DFT results

formula & symmetry & case & theory & remark & E$_{form}$ (E$_F$ at midgap) [eV] \\
\hline
triclinic Sr$_4$Hf$_3$SnO$_{12}$ & P-1 & Sn-on-Hf antisite (Sn$_{Hf}$), lattice site 1a (0 0 0), growth environment most favourable for its incorporation & r2SCAN with HSE06 band edges & further charges may be stable & 0.00 \\
monoclinic SrHg$_2$O$_2$Cl$_2$ & P2$_1$/c & Li atom occupying a Hg lattice site (Li$_{Hg}$), 4e (0.4, 0.67, 0.37), μ$_i$ from equilibrium with the host's decomposition phases & r2SCAN with HSE06 band edges & - & 1.18 \\
hexagonal Mg$_3$(BO$_3$)F$_3$ & P6$_3$/m & F vacancy (V$_{F}$), under the most favorable growth conditions for the defect & r2SCAN with HSE06 band edges & - & 0.72 \\
AlV3O9 & C2/c & Si on V's site, site 4e at 0 0.49 0.25, in the growth that favours it most & r2SCAN with HSE06 band edges & further charges may be stable & 1.77 \\
orthorhombic La$_3$BO$_3$N$_2$ & Pnma & S atom occupying a N lattice site (S$_{N}$), Wyckoff position 4c at (0.23, 0.25, 0.53), growth conditions giving the defect its lowest formation energy & r2SCAN with HSE06 band edges & further charges may be stable & 1.62 \\
HgCd3Te4 & P-43m & Gd on Hg's site, in the growth that favours it most & r2SCAN+rVV10 with HSE06 band edges & further charges may be stable & 1.19 \\
Sr2CoTaO6 & Fm-3m, no. 225 & tungsten on the tantalum site, Δμ at the growth limit of lowest defect ΔH_f & r2SCAN with HSE06 band edges & further charges may be stable & -0.13 \\
monoclinic SrCa$_5$O$_6$ & C2/m & Cl atom occupying an O lattice site (Cl$_{O}$), Wyckoff 8j, (x, y, z) = (0.24, 0.33, 0.75), defect E$_f$ minimized over growth conditions & r2SCAN with HSE06 band edges & further charges may be stable & 0.44 \\
BaSn2O3 & C2/c & Ba on Sn's site, in the growth that favours it most & r2SCAN with HSE06 band edges & - & 0.67 \\
ordered Hf$_{0.5}$Zr$_{0.5}$O$_2$ & P-1 & Zr-on-Hf antisite (Zr$_{Hf}$), under the most favorable growth conditions for the defect & r2SCAN with HSE06 band edges & further charges may be stable & 0.00 \\
monoclinic Ba$_2$Ca(BO$_3$)$_2$ & C2/m & F atom occupying an O lattice site (F$_{O}$), 4i site at (0.28, 0, 0.18), under the growth conditions most favorable for the defect & r2SCAN with HSE06 band edges & - & 0.49 \\
Sr2ZnSbP & P21/m & Mn on Zn's site, in the growth that favours it most & r2SCAN+rVV10 with HSE06 band edges & - & 0.74 \\
Ruddlesden–Popper Sr3Ti2O7 & I4/mmm & Ti vacancy, in the growth that favours it most & r2SCAN with HSE06 band edges & - & 3.44 \\
cubic BaF2 & Fm-3m & La on Ba's site, in the growth that favours it most & r2SCAN with HSE06 band edges & further charges may be stable & -2.86 \\
monoclinic Ba$_2$GeO$_4$ & P2$_1$/c & N atom occupying an O lattice site (N$_{O}$), Wyckoff position 4e (0.23, 0.18, 0.93), at the chemical potential limit most favorable to the defect & r2SCAN with HSE06 band edges & - & 1.92 \\
B-Nb$_2$O$_5$ & - & Mo atom occupying a Nb lattice site (Mo$_{Nb}$), under the most favorable growth conditions for the defect & r2SCAN with HSE06 band edges & further charges may be stable & -0.48 \\
calcite-type InBO$_3$ & R-3c & Si atom occupying a B lattice site (Si$_{B}$), under the most favorable growth conditions for the defect & r2SCAN with HSE06 band edges & further charges may be stable & 1.25 \\
InAlN2 & Pmc21 & Mg on In's site, in equilibrium with the phases into which the crystal would decompose & r2SCAN with HSE06 band edges & - & 0.96 \\
baddeleyite-type HfO$_2$ & - & Na atom occupying a Hf lattice site (Na$_{Hf}$), under the most favorable growth conditions for the defect & r2SCAN with HSE06 band edges & - & 0.46 \\
triclinic Lu$_2$Ge$_2$O$_7$ & P-1 & Sb atom occupying a Ge lattice site (Sb$_{Ge}$), 2i site at (0.23, 0.94, 0.35), under the growth conditions most favorable for the defect & r2SCAN with HSE06 band edges & - & 0.60 \\
orthorhombic ordered Ba$_{0.75}$Sr$_{0.25}$O & Cmmm & native Sr interstitial (Sr$_{i}$), under the most favorable growth conditions for the defect & r2SCAN with HSE06 band edges & further charges may be stable & 0.84 \\
ferroelectric orthorhombic ZrO$_2$ & - & Sc atom occupying a Zr lattice site (Sc$_{Zr}$), under the most favorable growth conditions for the defect & r2SCAN with HSE06 band edges & further charges may be stable & -0.18 \\
kyanite-type Al2GeO5 & P-1 & Sb on Ge's site, site 2i at 0.21 0.7 0.07, in the growth that favours it most & r2SCAN with HSE06 band edges & - & 1.68 \\
BaSnSi3O9 & P-6c2 & Cr on Sn's site, in the growth that favours it most & r2SCAN with HSE06 band edges & - & 0.50 \\